Simulation summary

* NiAs-type rhodium monotelluride(10-10) slab: PET-MAD, on a structure that it relaxed and DFT didn't ΔE_ads of O* (MLFF energy, MLFF-optimised geometry) 1.82 eV, energy of adsorption of OH from a machine-learning force field (MLFF) at the MLFF-relaxed geometry 0.34 eV, MLP-predicted E_ad of O minus that of OH on the MLP-relaxed structure 1.48 eV
* ZrPt6Sn(111) slab (space group Fm-3m): PET-MAD, on a structure that it relaxed and DFT didn't ΔE_ads of O* (MLFF energy, MLFF-optimised geometry) -0.14 eV, energy of adsorption of CO from a machine-learning force field (MLFF) at the MLFF-relaxed geometry -1.61 eV, MLP-predicted E_ad of O minus that of CO on the MLP-relaxed structure 1.48 eV
* Ni4As3Te2(0001) slab (space group R3m): learned potential, on a structure that it relaxed and DFT didn't ΔE_ads of O* (MLFF energy, MLFF-optimised geometry) 2.46 eV, energy of adsorption of OOH from a machine-learning force field (MLFF) at the MLFF-relaxed geometry 4.93 eV, MLP-predicted E_ad of O minus that of OOH on the MLP-relaxed structure -2.47 eV
* Pd2Ag7(2-1-11) slab (space group P-31m): PET-MAD, on a structure that it relaxed and DFT didn't ΔE_ads of O* (MLFF energy, MLFF-optimised geometry) 1.42 eV, energy of adsorption of OOH from a machine-learning force field (MLFF) at the MLFF-relaxed geometry 3.63 eV, MLP-predicted E_ad of O minus that of OOH on the MLP-relaxed structure -2.20 eV
* Rh2Te(010) slab (space group Cmcm): PET-MAD, on a structure that it relaxed and DFT didn't ΔE_ads of O* (MLFF energy, MLFF-optimised geometry) 2.30 eV, energy of adsorption of OH from a machine-learning force field (MLFF) at the MLFF-relaxed geometry 1.39 eV, MLP-predicted E_ad of O minus that of OH on the MLP-relaxed structure 0.91 eV
* TlAg6Te4 (space group I4/mmm), (001) surface: PET-MAD, on a structure that it relaxed and DFT didn't ΔE_ads of O* (MLFF energy, MLFF-optimised geometry) 2.26 eV, energy of adsorption of OOH from a machine-learning force field (MLFF) at the MLFF-relaxed geometry 4.06 eV, MLP-predicted E_ad of O minus that of OOH on the MLP-relaxed structure -1.80 eV
* Pd2Ag3Au4 (space group C2/m), (001) surface: PET-MAD, on a structure that it relaxed and DFT didn't ΔE_ads of O* (MLFF energy, MLFF-optimised geometry) 2.51 eV, energy of adsorption of OOH from a machine-learning force field (MLFF) at the MLFF-relaxed geometry 4.23 eV, MLP-predicted E_ad of O minus that of OOH on the MLP-relaxed structure -1.72 eV
* Rh6Ge4Bi(10-10) slab (space group P-6m2): learned potential, on a structure that it relaxed and DFT didn't ΔE_ads of O* (MLFF energy, MLFF-optimised geometry) 1.02 eV, E_ads(N) − E_ads(O) (MLIP relaxation and energies) 0.12 eV